Computed values

1. a Si dangling bond (backed by three Si) near the interface of SiO2 on Si0.75Ge0.25(001) strained to Si, 0.8 Å into the Si0.75Ge0.25 from interface 2, total charge +1, reaction: Si-H + H in a bond of the channel → bare Si + H2: r2SCAN (remark: one path at one site in one model; the same calculation in HSE06 missed its lab check) transition-state energy relative to an isolated neutral dangling bond, gas-phase H₂ and a hole at the valence-band maximum of Si₀.₇₅Ge₀.₂₅ 0.96 eV, final-state energy relative to the isolated neutral dangling bond, gas-phase H₂ and a hole at the Si₀.₇₅Ge₀.₂₅ VBM 0.61 eV